DFT results

Formula & Symmetry & System & Functional & Result \\
\hline
Ti3Cr2N4 & C2/m & at 4 GPa & HSE06 & DOS within ~0.2 eV of EF 0.232 states/eV per atom \\
Pt2PdSe6 & P-31m, no. 162 & sheared by +2.25% between the [11-20] and [1-100] axes & r2SCAN+D3(BJ) & DOS within ~0.2 eV of EF 0.238 states/eV per atom; E(ε) − E(0) 1.866 meV/atom; shear stress τ 1.300 GPa \\
Fe5IrSi2 & P-4m2, no. 115 & - & r2SCAN & DOS within ~0.2 eV of EF 0.594 states/eV per atom; near-EF spin polarization -25.56 %; max. atomic spin moment ms 2.798 μ_B \\
Fe4IrCoSi2 & P-4m2, no. 115 & - & PBEsol & DOS within ~0.2 eV of EF 0.451 states/eV per atom; near-EF spin polarization 6.39 %; polycrystalline shear modulus in the Voigt-Reuss-Hill approximation 93.62 GPa; aggregate Young's modulus Y (VRH) 249.6 GPa; elastic modulus C11 400.6 GPa; elastic modulus C12 122.8 GPa \\
TiNb3C3 & R3m & - & r2SCAN & DOS within ~0.2 eV of EF 0.551 states/eV per atom \\
Mg4Sn3 & Immm & +1.8% shear strain between [100] and [010] & r2SCAN+SOC & DOS within ~0.2 eV of EF 0.368 states/eV per atom \\
Sc4Bi2SeS & I-4m2, no. 119 & with the lattice vectors of In4Bi2SeS & r2SCAN & DOS within ~0.2 eV of EF 0.661 states/eV per atom \\
ZrSnSe4 & P2/m, no. 10 & - & r2SCAN+rVV10 & DOS within ~0.2 eV of EF 0.169 states/eV per atom \\
Y2Co3NiSi4 & C222, no. 21 & - & HSE06 & DOS within ~0.2 eV of EF 0.403 states/eV per atom \\
MoWCo4Ni2 & Cmmm & -1.2% biaxial strain in the (010) plane & r2SCAN+rVV10 & DOS within ~0.2 eV of EF 1.053 states/eV per atom; E(ε) − E(0) 3.944 meV/atom; mean in-plane stress (negative in compression) -4.961 GPa \\
Ta5Ru & Cmmm, no. 65 & sheared by +1.5% between the [010] and [100] axes & HSE06 & DOS within ~0.2 eV of EF 0.615 states/eV per atom; E(ε) − E(0) 0.637 meV/atom; shear stress τ 0.875 GPa \\
LaNiSnGe2 & I4mm, no. 107 & - & PBEsol+SOC & DOS within ~0.2 eV of EF 0.274 states/eV per atom \\